Calculated properties

compound  symmetry  system  method  remark  defect formation energy [eV]
Mg3Cu8Zn  Cm  neutral Cu vacancy (site 5 of 6), 36-atom cell, from the pure elements  PET-OMat-S (machine-learned potential)  -  0.94
Ga2ZnCuRh4  P4/mmm, tetragonal  neutral Rh-on-Zn antisite (Rh_Zn), 32-atom cell, chemical potentials of the pure elements  PET-OMat-S (machine-learned potential)  -  1.78
Bi2Ba4O  P21/m, monoclinic  neutral Cu interstitial (Cu_i), 28-atom cell, chemical potentials of the pure elements  r²SCAN+D3(BJ)  doubtful  1.60
Au4In3Sb3  P3m1  neutral Au vacancy (site 1 of 4), 30-atom cell, from the pure elements  r2SCAN  -  0.52
ordered InP0.5Sb0.5  Ima2, orthorhombic  neutral In vacancy defect (Vac_In) (next to 2 P and 2 Sb), 32-atom cell, chemical potentials of the pure elements  PBEsol  -  2.31
ZnV8  I4/mmm, tetragonal  neutral vanadium vacancy defect (Va_V) (next to 12 V and 2 Zn), 27-site supercell, μ_Zn at the Zn-rich limit  r2SCAN  -  2.65
Sc6Ga2O  Fm-3m  neutral O vacancy, 36-atom cell, from the pure elements  PBEsol  -  6.38
Sr2Ag3In4Sn  P-4m2  neutral Sn-on-In antisite (site 1 of 3), 30-atom cell, from the pure elements  PET-MAD-S 1.6 (machine-learned potential)  -  -0.02
SnNiPdZr  F-43m, cubic  neutral Ni-on-Sn antisite (Ni_Sn), 32-atom cell, chemical potentials of the pure elements  r2SCAN  -  1.37
Pd3MgSr2Ge4  P-4m2, tetragonal  neutral Ge vacancy defect (Vac_Ge) (site 1 of 3), 30-atom cell, chemical potentials of the pure elements  optB88-vdW  doubtful: it includes the strain energy of another functional's geometry  0.70
Ga2RuCa  R-3m, rhombohedral  neutral Ru vacancy defect (Vac_Ru), 32-atom cell, chemical potentials of the pure elements  PET-MAD-S 1.6 (machine-learned potential)  -  1.07
ordered Cd0.25Zn0.75S0.75Te0.25  Cm, monoclinic  neutral Te self-interstitial (Te_i), 32-atom cell, chemical potentials of the pure elements  r2SCAN  -  2.14